| crystal | system | functional | remark | isotropic hyperfine coupling constant of ¹⁷⁷Hf [MHz] | ¹⁷⁷Hf anisotropic hyperfine parameter b (A∥ = a + 2b) [MHz] |
|---|---|---|---|---|---|
| m-HfO₂ | point defect Os_Hf, charge -3, spin 1/2, about C1 symmetry, nucleus: Hf with 7 O at 2.06 to 2.32 Å and 1 Os at 2.62 Å, 2.62 Å from the atom with the most spin | DD-PBE0 on HSE06 geometries | hardly checked against measurements for such a metal; this charge is never the stable one; the isotropic part lacks core polarization | -10.8 | -0.80 |